Calculated properties

| Crystal | Symmetry | System | Theory | Remark | Result |
|---|---|---|---|---|---|
| amorphous TiO2 with 4.1 OH/nm² | - | reaction O-[C3H9Si]* + MoCl5 → O-MoCl4* + [C3H9Si]Cl at a full inhibitor layer of (dimethylamino)trimethylsilane (bound by SiMe3(NMe2) + H* → SiC3H9* + C2H7N; 3.4 per nm²), less one molecule per cell,, 1.46 nm² supercell, gas pressure 10 Pa | transition-state theory on HSE06-D3(BJ)//r2SCAN+rVV10 | not checked against measurements; from a constrained structure, not a true saddle; one patch of a glass that a learned potential made; the separated products may be too high; the true top may be higher; with estimated vibrations | common logarithm of the net per-site reaction rate in s⁻¹ at 250 °C, competition from other reactions ignored 4.1; common logarithm of the net per-site reaction rate in s⁻¹ at 400 °C, competition from other reactions ignored 4.0; common logarithm of the net per-site reaction rate in s⁻¹ at 550 °C, competition from other reactions ignored 3.6 |
| CH2C(O)CHCCHC* dissociation to CHC(O)CHCCHC* + H* at the (0001) surface of ruthenium | - | - | harmonic transition-state theory on r2SCAN+rVV10//rev-vdW-DF2 | the same calculation in rev-vdW-DF2 missed its lab check on barriers | log10 of the forward rate constant in s⁻¹ at 200 °C 5.9; log10 of the forward rate constant in s⁻¹ at 300 °C 7.2; log10 of the forward rate constant in s⁻¹ at 400 °C 8.1; log10 of the reverse rate coefficient in s⁻¹ per surface site at 300 °C, for unit coverages of the reacting species 7.9 |
| 2H-WS2 | - | interstitial O atom | r2SCAN+rVV10 with HSE06 band edges | a further charge may be stable; a lower state may be missing | sole stable charge state 0.00 e |
| amorphous In-Ga-Zn oxide (In:Ga:Zn = 1:1:4) | - | Zn atom (with a share of the trapped electrons; neighbours O at 1.98, 2.01 and 2.09 Å; nearest metal Zn at 2.57 Å; 4.43 Å from the defect) at interstitial H (charge -1; as a hydroxyl; nearest metals Zn at 2.5 Å, Zn at 2.5 Å, Zn at 2.5 Å, Zn at 2.6 Å and Zn at 3.1 Å) | r2SCAN ΔSCF | not checked against measurements; a learned potential made the glass; metals trap two of the electrons, and in HSE06 such forms are almost never as stable as charge +1; without the cell's charged background, about 0.2 eV higher per unit of positive charge | Zn 2p BE shift vs. mean Zn BE of the defect-free film 0.06 eV |
| AlF3 (amorphous) | - | reaction Al(HCOO)3* → Al vacancy + Al(HCOO)3(g) at a top Al atom (originally bonded to 5 F), cell area 1.39 nm² | RPBE//r2SCAN+rVV10 | not checked against measurements; one site of one small amorphous model | desorption energy (E_des) of the etch product 1.69 eV |
| aqueous cleavage of the Si-N bond of Si(OH)3-NH2 (a cluster model of silicon nitride) by NH2OH (by its O) | - | 3 extra explicit H2O, [etchant] = 1 M, associative pathway | ωB97M-V/C-PCM//B3LYP-D4 | this method missed its lab check; the change with temperature is unreliable; ωB97M-V's Si-N barriers are far below those from measured etch rates | log10 k (Eyring, per bond, k in s⁻¹, 80 °C, 1 M etchant) 2.2 |
| interstitial H in amorphous InGaZnO4 (cooled at 270 K/ps) | - | charge -1, as a hydroxyl whose O is bonded to In at 2.17 Å, In at 2.19 Å, with the next O 1.47 Å from H | r²SCAN | a learned potential made the glass; this method's wavenumbers just missed their lab check | ν_O-H (harmonic) 2153 cm-1; R_O-H 1.048 Å; net atomic charge of H from Bader analysis 0.61 e |
| gaseous Mn(MeCp)(CO)3 | - | - | PBE0-D3(BJ) | - | μ 3.77 D; HOMO energy, E_HOMO -6.80 eV; theoretical E_gap (HOMO-LUMO) 6.32 eV; zero-point correction 368.0 kJ mol⁻¹; absolute entropy at 298 K (standard state) 459 J/(mol K); harmonic ν̃ of the most intense IR band 2060 cm-1 |
| Pd2Al3 | No. 164 | Al_Pd-V_Pd pair | r²SCAN | this method missed its lab check on diffusion in compounds | defect formation energy (effective), E_f^eff, for the on-stoichiometry crystal at 300 °C 1.45 eV |
| non-centrosymmetric orthorhombic HfO2 (Pca2_1) with a cation-site Y fraction of 12.5%, a compensating O-site vacancy fraction of 3.12% and dopant clustering on adjacent sites | - | 0 GPa, relaxed Hf28Y4O62 supercell, single domain, 1-axis on the long axis, 3-axis on the polarization vector as defined from cubic fluorite | HSE | not checked against measurements | elastic stiffness coefficient c11 (Voigt notation) 317 GPa; elastic stiffness coefficient c22 (Voigt notation) 406 GPa; elastic stiffness coefficient c33 (Voigt notation) 397 GPa; elastic stiffness coefficient c23 (Voigt notation) 136 GPa; elastic stiffness coefficient c13 (Voigt notation) 91 GPa; elastic stiffness coefficient c12 (Voigt notation) 136 GPa |
| gaseous As(SiH3)3 | - | name: tris(silyl)arsine | PBE0-D3(BJ)//ωB97X-D3(BJ) | not checked against measurements | first vertical ionization energy 9.22 eV; IE_ad 8.07 eV; adiabatic electron affinity EA_ad 0.13 eV; VDE of the anion 1.57 eV |
| one Re atom on free-standing monolayer 1H-WS2 with one S vacancy in the upper face | - | - | RPBE on r2SCAN+rVV10 geometries | not checked against measurements; from below, a trap on the path costs more to leave | penetration barrier from above, relative to the landing site 4.03 eV; Eb(bottom→top) through the sheet, referenced to the landing site 1.82 eV |
| decomposition of chemisorbed or physisorbed CH3NH to surface-bound CH2NH and H on Al/Ni-terminated NiAl(110) | - | - | rev-vdW-DF2 | not checked against measurements | surface reaction energy ΔE, each adsorbate in its own cell 0.42 eV |
| zinc-blende SiC | - | Pb-on-C substitution, under the most favourable growth conditions for the dopant, Δμ_Pb = 0 eV and Δμ_C = -0.59 eV relative to the elemental phases | r2SCAN with HSE06 band edges | not converged with the cell's size; the defect may not keep this charge in a larger cell; an unsure finite-size correction; not checked against measurements | formation energy in the +5 charge state with the Fermi level at the valence band maximum 7.33 eV; formation energy in the +4 charge state with the Fermi level at the valence band maximum 6.74 eV |
| ZrO2(-111) (monoclinic, clean surface) | - | reacted HBr (split into Br (on Zr) and H (on O)), 0.75 nm⁻² coverage | r2SCAN on r2SCAN+rVV10 geometries | other products may be lower | ΔE_vac (adsorbate-covered minus adsorbate-free surface) 0.19 eV |
| SiO2 | - | O primary knock-on atom (PKA), α-quartz phase, primary knock-on atom with 2 bonds to Si, 180 atoms, T = 0 K, initial velocity along [0.1 0.09 -0.19 1] at 54° to one of its bond vectors, aimed 1.3 Å off the Si atom 1.0 Å ahead | r2SCAN molecular dynamics | - | greatest distance of the primary recoil atom from its original site for an initial kinetic energy of 11.9 eV 1.73 Å; greatest distance of the primary recoil atom from its original site for an initial kinetic energy of 14.3 eV 2.13 Å; greatest distance of the primary recoil atom from its original site for an initial kinetic energy of 15.7 eV 3.49 Å; greatest distance of the primary recoil atom from its original site for an initial kinetic energy of 17.2 eV 3.44 Å |